Calculated properties

[DFT-r2SCAN] InGaZnO4 with an amorphous structure, O atom (bonded to 3 In and 1 Zn at 2.13 to 2.18 Å), melt-quench model no. 1, without defects (remark: such values missed their lab check; a learned potential made the glass): electric quadrupole coupling constant C_Q of the O-17 nucleus = 2.53 MHz, EFG asymmetry parameter η = 0.69